Crystal  Symmetry  System  Functional  Remark  Result
Cd₃Se₂Te  P2/m  -  r²SCAN  -  volume 25 Å³/atom
Fe₂RuSr₃O₉  P3̄m1  +0.5% (112̄0) biaxial strain  HSE  -  largest spin moment on one atom 3.961 μB
In₂Co₂Pd₃  C2/m  -3% (100) biaxial strain  GGA-PBEsol  -  spin polarisation near the Fermi level -48.42 %; largest spin moment on one atom 1.466 μB; energy relative to the unstrained cell 13.50 meV/atom; mean in-plane stress, positive in tension -5.318 GPa
C₂H₈IN  C2/m  pressure: 3 GPa  r2SCAN+D3(BJ)  -  lowest optical phonon at the zone centre (negative if imaginary) 31.16 cm⁻¹
NiLaAs  P6₃/mmc  same cell size and shape as LaNiSb  GGA-PBEsol  -  magnetic moment 0.0 μB/atom
Pt₃SSe₂Te₃  P3m1  -  rev-vdW-DF2  -  volume 22 Å³/atom
C14 Laves phase Re₂U  -  uniaxially strained by +1% along [0001]  rMS-RPBEl  -  density of states within about 0.4 eV of the Fermi level 1.710 states/eV per atom
CoKCs₂C₆N₆  Fm3̄m  -  rSCAN  -  formation energy -0.3 eV/atom
ordered Sn₀.₁₂₅Si₀.₈₇₅  P4̄m2  -  vdW-DF-cx  -  volume 22 Å³/atom
NpRh2Ge2  I4/mmm  -  PBEsol+SOC  -  magnetic moment 0.7 μB/atom
LaSr₅  P4/mmm  -  GGA-PBEsol  -  formation energy 0.1 eV/atom
In₃Gd₂Ce  P4/mmm  -  GGA-PBEsol  without LO-TO splitting  highest zone-center phonon 138 cm-1
ordered In₀.₆₂₅Ga₀.₃₇₅Bi  C2/m  -  optB86b-vdW  -  density of states within about 0.4 eV of the Fermi level 0.616 states/eV per atom
Ti3Pd3GeSi2  Imm2  -  GGA-PBEsol  -  onset of strong absorption (10 per μm) 1.533 eV; reflectance at 589 nm 63.97 %; refractive index at 589 nm 4.762; extinction coefficient at 589 nm 4.434; refractive index at 193 nm 1.141; extinction coefficient at 193 nm 2.647
Mg3WAu12  P4/mmm  -  DFT-LDA  -  density of states within about 0.4 eV of the Fermi level 0.576 states/eV per atom
TiZrHf₂Si₄  Pm  -  PET-OMAD-S (machine-learned potential)  -  volume 16 Å³/atom
Ba3GeS4  P4/mmm  -  HSE  -  formation energy -1.6 eV/atom
Sc5InTe4  I4/m  at 0.5 GPa  r²SCAN  -  volume 25 Å³/atom
GaCo₂Fe  Fm3̄m  -1.6% (001) biaxial strain  r²SCAN  -  density 8.983 g/cm³; mean distance to the nearest neighbour 2.446 Å; shortest distance from Fe to its first shell of neighbours 2.446 Å; longest distance from Fe to its first shell of neighbours 2.446 Å; strain normal to the (001) plane 2.055 %
RbMnTe2  I-4m2  -  GGA-PBEsol  -  orbital moment of the most magnetic element 0.089 μB
AlAuNb  P6₃/mmc  -  GGA-PBEsol  without LO-TO splitting  highest zone-center phonon 332 cm-1
A7 P  R-3m  +1% uniaxial strain along [1-100], other dimensions held  DFT-LDA  -  density of states within about 0.2 eV of the Fermi level 0.168 states/eV per atom; mean Fermi velocity 6.348 10⁵ m/s
FeRuSr₂O₆  C2/m  uniaxially strained by -1% along [100]  r²SCAN  doubtful: two programs disagree under PBEsol  magnetic moment 0.8 μB/atom
CuAg₄Ba₂Ge₃  P4̄m2  -  DFT-LDA  -  density of states within about 0.2 eV of the Fermi level 0.432 states/eV per atom
Al₂PtFe  P4/mmm  -  DFT-LDA  -  formation energy -0.8 eV/atom
Nb3MoN4  P-6m2  +1.5% biaxial strain in the (0001) plane, other dimensions held  r²SCAN  -  density of states within about 0.2 eV of the Fermi level 0.288 states/eV per atom; energy relative to the unstrained cell 11.97 meV/atom; mean in-plane stress, positive in tension 11.73 GPa
stannite ZnCu₂SiS₄  I4̄2m  -1.6% (110) biaxial strain  GGA-PBEsol  -  median energy of the optical transitions 5.377 eV; energy relative to the unstrained cell 4.696 meV/atom; mean in-plane stress, positive in tension -2.594 GPa
HgCdTl₄Si₂Te₈  P4̄2m  -  GW (G0W0 from r2SCAN)  -  computed smallest direct gap 1.419 eV; median energy of the optical transitions 4.142 eV
C₂N₂S₃  Pnma  -  r2SCAN+D3(BJ)  -  electron effective mass 0.81 m_e
AuSi4P2  C2/m  -  HSE  -  formation energy 0.1 eV/atom
CBr3F  Pnma  at 6 GPa  r2SCAN+D3(BJ)  without LO-TO splitting  highest zone-center phonon 1059 cm-1
HfLi₄S₄  I4̄2m  -  WC  -  bulk modulus 25 GPa